Simulation summary

Formula	System	Method	Remark	Result
HfO2(-111) (monoclinic, clean surface)	ordered monolayer of the sulfonic acid C10H5F17O3S (R-SO3H → RSO3* + H*, R = 1H,1H,2H,2H-perfluorodecyl, H* on a surface anion)	BEEF-vdW on rev-vdW-DF2 geometries	not checked against measurements; a small difference, which magnifies errors	reaction energy per added molecule (on going from 2.29 to 3.44 per nm², negative if favourable) -2.6 eV
bare Cu(111)	inhibitor layer of acetone (bound by acetone → C3H5O* + ½ H2), 1.48 nm² cell	optB88-vdW//r2SCAN+rVV10	r2SCAN+rVV10 missed its lab check on layers' densities and losses	reaction energy per added molecule (from 0 to 0.7 per nm²) 0.10 eV; reaction energy per added molecule (from 0.7 to 1.3 per nm²) 0.05 eV; reaction energy per added molecule (from 1.3 to 2 per nm²) 0.09 eV; reaction energy per added molecule (from 2 to 2.7 per nm²) -0.04 eV; reaction energy per added molecule (from 2.7 to 3.4 per nm²) -0.15 eV; reaction energy per added molecule (from 3.4 to 4 per nm²) 0.08 eV
amorphous SiO2 surface with an OH density of 4.1 nm⁻²	inhibitor layer of isopropanol (bound by iPrOH → C3H7O* + H*, opening a bond of the surface), 1.45 nm² cell	optB88-vdW//r2SCAN+rVV10	r2SCAN+rVV10 missed its lab check on layers' densities and losses; one more molecule would fit; one patch of a glass that a learned potential made; sensitive to the site; the slab has a lower form; this layer may not form	reaction energy per added molecule (from 0.7 to 1.4 per nm²) -1.28 eV; reaction energy per added molecule (from 1.4 to 2.1 per nm²) -0.59 eV
bare W(110)	inhibitor layer of butyl(dimethylamino)dimethylsilane (bound by SiMe2(nBu)(NMe2) → SiC8H20N* + ½ H2), 1.48 nm² cell	optB88-vdW//r2SCAN+rVV10	r2SCAN+rVV10 missed its lab check on layers' densities and losses	reaction energy per added molecule (from 0 to 0.7 per nm²) -1.64 eV; reaction energy per added molecule (from 0.7 to 1.3 per nm²) -1.68 eV; reaction energy per added molecule (from 1.3 to 2 per nm²) -0.70 eV; reaction energy per added molecule (from 2 to 2.7 per nm²) -0.22 eV